Simulation summary

## the reaction Si2H6* → 2 SiH3* on Mo(321) precovered with 5.4 Si per nm², 1.11 nm² cell
r2SCAN+rVV10//rev-vdW-DF2 results
remark: the same calculation in rev-vdW-DF2 missed its lab check on clean surfaces' barriers; the barrier may be far too high, as the top wasn't joined to the reactant; no saddle, as the path falls straight to the products; further bonds break past the saddle
peak energy of the proposed reaction pathway with respect to the gaseous reactant: -2.38 eV